| crystal | space group | case | functional | result | experimental value |
|---|---|---|---|---|---|
| ScAgCuCd intermetallic | #216 | cell parameters taken from ScAgCuIn | BEEF-vdW | DOS within ~0.2 eV of E_F 0.722 states/eV per atom; average electron speed at the Fermi level 4.600 10⁵ m/s | - |
| T′-lanthanum cuprate | - | (110) biaxial strain, ε_∥ = +3%, ε_⊥ = 0 | r²SCAN | DOS within ~0.2 eV of E_F 0.112 states/eV per atom; energy difference ΔE with respect to the unstrained lattice 24.82 meV per atom; average in-plane stress (σ_xx + σ_yy)/2 (tensile > 0) 8.639 GPa | - |
| lanthanum iron germanide LaFe2Ge2 | #139 | +1.6% uniaxial strain parallel to [100] | r2SCAN+SOC | DOS within ~0.2 eV of E_F 0.660 states/eV per atom | - |
| CaZnGa intermetallic | #194 | 0.5 GPa | HSE | DOS within ~0.2 eV of E_F 0.376 states/eV per atom | - |
| strontium iron oxide Sr2FeO3 | #71 | - | r2SCAN-L | DOS within ~0.2 eV of E_F 0.194 states/eV per atom; spin polarisation of the electronic states near the Fermi level -43.31 %; maximum site-projected spin moment 2.758 Bohr magnetons | Sr2FeO3 (phase not stated): ordered moment 3.1 μB (for Fe) |
| HfZrRu2Sb2 | P-4m2 | - | GGA-PBEsol | DOS within ~0.2 eV of E_F 1.307 states/eV per atom; VRH shear modulus G 49.69 GPa; E_Hill 134.5 GPa; C11 216.8 GPa; C12 128.4 GPa; C13 114.1 GPa | - |
| magnesium scandium platinum boride Mg2Sc2Pt4B | #139 | - | r2SCAN+SOC | DOS within ~0.2 eV of E_F 0.433 states/eV per atom | - |
| Mg2ScPd3 intermetallic | #123 | -1.5% uniaxial strain parallel to [110] | TM | DOS within ~0.2 eV of E_F 0.471 states/eV per atom | - |
| V3HfCN3 | #107 | cell parameters taken from Ti3HfCN3 | GGA-PBEsol | DOS within ~0.2 eV of E_F 0.809 states/eV per atom; spin polarisation of the electronic states near the Fermi level 11.59 %; maximum site-projected spin moment 0.332 Bohr magnetons | - |
| orthorhombic NiGe | Pnma | -2% uniaxial strain along [001] | HSE | DOS within ~0.2 eV of E_F 0.190 states/eV per atom; energy difference ΔE with respect to the unstrained lattice 2.066 meV per atom; stress along the uniaxial loading direction (positive for tension) -2.597 GPa | - |
| Au5Tl | Cmmm | - | BLYP | DOS within ~0.2 eV of E_F 0.315 states/eV per atom | - |
| Zr3Ga | P63/mmc | - | HSE | DOS within ~0.2 eV of E_F 0.665 states/eV per atom; VRH shear modulus G 50.57 GPa; E_Hill 130.6 GPa; C11 160.6 GPa; C12 87.11 GPa; C13 60.29 GPa | - |